First-principles data

With transition-state theory on r2SCAN+rVV10, we obtain for the reaction O-H* + MoF6 → O-MoF5* + HF (with that O pulled off the surface) on hydroxylated monoclinic HfO2(-111), with 2.3 terminal OH and 2.3 bridging OH per nm² (1.31 nm² cell, gas at 10 Pa) (remark: this method missed its lab check on sticking probabilities; a lower path may exist; includes a rearrangement of the surface; the adsorbed and transition states count from slightly different forms of the surface; the adsorbed molecule has a nearly broken bond; with estimated vibrations) a Arrhenius activation energy of the reaction from the adsorbed state (250 °C) of 0.65 eV, a log10 of the prefactor of the reaction from the adsorbed state in s⁻¹ (250 °C) of 13.2 and a log10 of the rate constant of the reaction from the adsorbed state in s⁻¹ (250 °C) of 6.9.
Calculations on the reaction AlEt3 → C6H14Al* + H* (by C-H scission; AlEt3 = triethylaluminium) at a full inhibitor layer of aniline (bound by aniline → C6H6N* + ½ H2; 5.4 per nm²), less one molecule per cell, on Cu(111) (clean surface) (1.48 nm² cell, gas at 10 Pa) with transition-state theory on optB88-vdW//r2SCAN+rVV10 (remark: not checked against measurements; with estimated vibrations) yield a Arrhenius activation energy of the reaction from the adsorbed state (250 °C) of 1.14 eV, a log10 of the rate constant of the reaction from the adsorbed state in s⁻¹ (250 °C) of 1.5, a log10 of the reverse rate constant in s⁻¹ (250 °C) of 11.2 and a log10 of the reaction probability per collision (250 °C) of -8.5.
Calculations on the reaction Mo(cht)(CO)3 → Mo(cht)(CO)2* + CO* (Mo(cht)(CO)3 = tricarbonyl(cycloheptatriene)molybdenum) at a full inhibitor layer of pyridine (bound by pyridine → C5H4N* + ½ H2; 4.7 per nm²) on W(110) (clean surface) (1.48 nm² cell, gas at 10 Pa) with transition-state theory on rev-vdW-DF2//r2SCAN+rVV10 (remark: not checked against measurements; a higher saddle may lie on the way; the inhibitors move aside, over an unknown barrier; with estimated vibrations) yield a Arrhenius activation energy of the reaction from the adsorbed state (250 °C) of 2.71 eV, a log10 of the rate constant of the reaction from the adsorbed state in s⁻¹ (250 °C) of -16.4, a log10 of the reverse rate constant in s⁻¹ (250 °C) of -9.9 and a log10 of the reaction probability per collision (250 °C) of -30.3.
With transition-state theory on optB88-vdW//r2SCAN+rVV10, we obtain for the reaction Mo(CO)6 → Mo(CO)5* + CO* on bare TiN(100) surface (1.16 nm² cell, gas at 10 Pa) (remark: r2SCAN+rVV10 missed its lab check on sticking probabilities; a higher saddle may lie on the way; an unconfirmed saddle) a Arrhenius activation energy of the reaction from the adsorbed state (250 °C) of 0.51 eV, a log10 of the rate constant of the reaction from the adsorbed state in s⁻¹ (250 °C) of 8.8, a log10 of the reverse rate constant in s⁻¹ (250 °C) of 1.5 and a log10 of the forward rate per site in s⁻¹, ignoring the reverse reaction (250 °C) of 4.1.
With transition-state theory on rev-vdW-DF2//r2SCAN+rVV10, we obtain for the reaction Mo(CO)5* + H2 → Mo(CO)5(H2) (which leaves the surface) on methylated amorphous SiO2 (a model of SiOCH), with 2.8 Si-CH3 and 1.4 OH per nm², carrying the product of Mo(CO)6 → Mo(CO)5* + CO (1.45 nm² cell, gas at 10 Pa) (remark: not checked against measurements; one patch of a glass that a learned potential made; the slab may have a lower form) a Arrhenius activation energy of the reaction from the adsorbed state (250 °C) of 0.47 eV, a log10 of the rate constant of the reaction from the adsorbed state in s⁻¹ (250 °C) of 7.2, a log10 of the reverse rate constant in s⁻¹ (250 °C) of 9.4 and a log10 of the reaction probability per collision (250 °C) of -5.2.
With transition-state theory on rev-vdW-DF2//r2SCAN+rVV10, we obtain for the reaction C2H5S* + H2O → C2H6S + OH* at a full inhibitor layer of diethyl sulfide (bound by Et2S → C2H5S* + C2H5*; 2.5 per nm²) on Ru(0001) (clean surface) (1.57 nm² cell, gas at 10 Pa) (remark: r2SCAN+rVV10 missed its lab check on layers' densities and losses; the reference surface relaxed to a lower form) a Arrhenius activation energy of the reaction from the adsorbed state (250 °C) of 0.98 eV, a log10 of the rate constant of the reaction from the adsorbed state in s⁻¹ (250 °C) of 2.9, a log10 of the reverse rate constant in s⁻¹ (250 °C) of 12.4, a Arrhenius activation energy of desorption of the gaseous product (250 °C) of 1.07 eV, a log10 of the rate constant of desorption of the gaseous product in s⁻¹ (250 °C) of 7.5 and a log10 of the reaction probability per collision (250 °C) of -15.6.
Calculations on the reaction N-H* + Hf(NMe2)4 → N-Hf(NMe2)3* + HNMe2 (Hf(NMe2)4 = tetrakis(dimethylamido)hafnium) at a full inhibitor layer of pinacolborane (bound by HBpin + H* → BC6H12O2* + H2; 1.7 per nm²) on amorphous Si3N4 with 4.3 NH2 and 4.3 NH per 100 Å² of surface (1.16 nm² cell, gas at 10 Pa) with transition-state theory on optB88-vdW//r2SCAN+rVV10 (remark: not checked against measurements; its edge-sharing tetrahedra may be unusually reactive; one patch of a glass that a learned potential made; the slab has a lower form; with estimated vibrations) yield a Arrhenius activation energy of the reaction from the adsorbed state (250 °C) of 1.51 eV, a log10 of the rate constant of the reaction from the adsorbed state in s⁻¹ (250 °C) of -7.6, a log10 of the reverse rate constant in s⁻¹ (250 °C) of 10.7 and a log10 of the reaction probability per collision (250 °C) of -16.5.